When Mg₂ZrNb₃N₆ in C2/m is calculated with r²SCAN, the 450 nm reflectance is 37 %, the 550 nm reflectance is 45 %, the 633 nm reflectance is 52 % and the 650 nm reflectance is 52 %.